r2SCAN meta-GGA run on InGaZnO4 in the amorphous state, O atom (bonded to 2 Ga and 1 Zn; 3.82 Å from the defect) at an O vacancy (charge +2; the missing O was bonded to 1 In, 1 Ga and 2 Zn; nearest metals Zn at 2.2 Å, Zn at 2.4 Å, In at 2.4 Å, Ga at 3.0 Å and In at 3.6 Å) (remark: not checked against measurements; a learned potential made the glass; includes a lasting rearrangement of the glass; without the cell's charged background, about 0.2 eV higher per unit of positive charge; with the core hole its sign may differ) finished: O 1s binding energy shift in the initial-state approximation, relative to the O mean in the pristine film = -0.01 eV, change in the atom's initial-state O 1s binding energy on introducing the defect = -0.20 eV